Computed values

Within LAK on r²SCAN geometries, a Ga atom (bonded to 4 O; 3.61 Å from the defect) at interstitial H (charge -1; as a hydroxyl; nearest metals Zn at 2.4 Å, Zn at 2.6 Å, In at 2.8 Å, Zn at 3.2 Å and In at 3.3 Å) in low-density non-crystalline InGaZnO4 (mass density 5.53 g/cm³) (remark: such values missed their lab check; a learned potential made the glass; metals trap two of the electrons, and in HSE06 such forms are almost never as stable as charge +1) is found to have a nuclear quadrupole coupling constant C_Q of ⁷¹Ga of -24.0 MHz.

Bi on Si's site at the coherent twin boundary on (111) in SiC (F-43m) (a rotation twin, charge +1) was studied in r2SCAN (remark: not checked against measurements), where its dopant segregation energy at the site closest to the fault plane, taken from the side of the polar fault with the lower dopant energy, negative values meaning segregation is favored equals 0.058 eV and its dopant segregation energy at the most favorable site near the fault, taken from the side of the polar fault with the lower dopant energy, negative values meaning segregation is favored equals 0.000 eV.

Within r²SCAN+rVV10, an isolated slab with 6 metal-atom layers built from bulk P42/nmc HfO2 in the (101) orientation (indexed on a 3.6 × 3.6 × 5.2 Å cell, 1×2 cell, bare, doped with 1 Si for Hf per 89 Å² cell, dopants in the outermost cation layer) (remark: not checked against measurements; the doped film is only metastable; the k-mesh can miss a band edge) is found to have a vacuum level on the side nearer the dopants minus the valence band edge energy of 7.14 eV, an ionization energy I of the face farther from the dopants of 6.52 eV, an electron affinity (EA) at the face closest to the dopants of 2.93 eV, an electron affinity (EA) at the face farther from the dopants of 2.31 eV and a theoretical Eg (counting any surface states) of 4.21 eV.

The reaction O-H* + Ru(tmm)(CO)3 → O-Ru(CO)3(tmm·H)* (Ru(tmm)(CO)3 = tricarbonyl(trimethylenemethane)ruthenium) at a full inhibitor layer of trimethoxy(propyl)silane (bound by Si(nPr)(OMe)3 + H* → SiC5H13O2* + CH4O; 2.5 per nm²), less one molecule per cell, on amorphous HfO2 with 6.7 OH/nm² (10 Pa gas pressure, 1.19 nm² cell) was studied in transition-state theory on r²SCAN+rVV10 (remark: not checked against measurements; one patch of a glass that a learned potential made; other bonds change too; with estimated vibrations), where its log10(net TOF / s⁻¹) at 150 °C, without competing reactions equals -10.7, its log10(net TOF / s⁻¹) at 250 °C, without competing reactions equals -9.0 and its log10(net TOF / s⁻¹) at 350 °C, without competing reactions equals -8.2.

A Si-on-Ti antisite defect in Si2 Ti1 (#63) was studied in r²SCAN + dilute-defect thermodynamics with r²SCAN vibrations (remark: not checked against measurements), where its log₁₀ of the thermal-equilibrium defect concentration per lattice site at 400 °C at exact stoichiometry equals -18.2, its log10 of the equilibrium defect site fraction (per lattice site) at 400 °C, 0.2 at.% Si excess equals -11.7 and its log10 of the equilibrium defect site fraction (per lattice site) at 400 °C, 0.2 at.% Ti excess equals -30.8.

the splitting of an adsorbed H2 molecule into 2 H adatoms on O-precovered Ru(0001), O coverage 11.8 nm⁻² (surface cell area 1.02 nm²) was studied in RPBE//rev-vdW-DF2 (remark: it binds differently on the clean surface), where its difference in gas-referenced transition-state energy between the covered and clean surfaces (covered − clean) equals 0.74 eV.

Within r²SCAN+rVV10//rev-vdW-DF2, the dissociation of adsorbed HCOOH into adsorbed COOH and H on Mo(110) with 1.7 preadsorbed ethylbenzene molecules per nm² (1.75 nm² cell, PhEt: ethylbenzene) (remark: not checked against measurements; the search may have missed a lower arrangement of the layer) is found to have a reaction energy E_rxn, non-interacting separate adsorbates of -0.59 eV.

A Ga atom (bonded to 4 O; 3.19 Å from the defect) at interstitial H (charge -1; as H on metal; nearest metals Ga at 1.6 Å, Ga at 2.1 Å, Zn at 2.9 Å, Ga at 3.2 Å and Ga at 3.2 Å) in In-Ga-Zn oxide (amorphous, 2:1:2 metal atomic ratio) was studied in LAK on r²SCAN geometries (remark: such values missed their lab check; a learned potential made the glass; usually not the lowest form at this charge; the sign means little, as η is near 1), where its nuclear quadrupole coupling constant C_Q of ⁷¹Ga equals 9.6 MHz.

Within optB88-vdW//rev-vdW-DF2, the dissociation of adsorbed Ir(CH2CHCH2)3 into adsorbed Ir(CH2CHCH2)2(CH2CHCH) and H on CH2CHCH2-precovered Al/Ir-terminated IrAl(110) (2.8 CH2CHCH2/nm²) (surface cell area 1.79 nm²) (remark: the same calculation in rev-vdW-DF2 missed its lab check on clean surfaces' barriers) is found to have a reaction barrier measured from the adsorbed reactant of 0.63 eV and a transition-state energy relative to the gas-phase reactant of -0.21 eV.

Within ωB97M-V//r²SCAN+rVV10, the reaction Ru(cymene)(chd·H)* + H2 → Ru(chd·H)(H2)* + cymene (with further changes of bonds) on methylated amorphous SiO2 (a model of SiOCH), with 2.8 Si-CH3 and 1.4 OH per nm², carrying the product of O-H* + Ru(cymene)(chd) → O-Ru(cymene)(chd·H)* (1.45 nm² supercell) (remark: not checked against measurements; one patch of a glass that a learned potential made; other bonds change too; the slab may have a lower form) is found to have a reaction energy to the adsorbed products, relative to the separated reactants of 0.63 eV, a reaction energy between isolated reactants and isolated products of 1.52 eV and a byproduct desorption energy, E_des of 0.88 eV.

HCl adsorbed on zinc-blende ZnS(110), with one H2S for each top Zn, a third of them split into SH and H (undissociated, 0.82 molecules/nm²) was studied in HSE06-D3//r²SCAN+rVV10 (remark: not checked against measurements; the surface is metastable, as it has a lower form; at best metastable, as a reacted form is lower in r2SCAN+rVV10), where its adsorption energy E_ads (negative = exothermic) equals -0.47 eV.

Within PBEsol + Boltzmann transport with a constant relaxation time, CuNbTe2 (P21/m) (r2SCAN structure, axes b < a < c) (remark: the same calculation in r2SCAN missed its lab check on Hall coefficients for a constant mean free path; so anisotropic that a polycrystal's value can lie far from the mean) is found to have a 295 K ordinary Hall coeff. (low field, avg. over directions, − for electrons, + for holes) of 0.227 ×10⁻¹⁰ m³/C.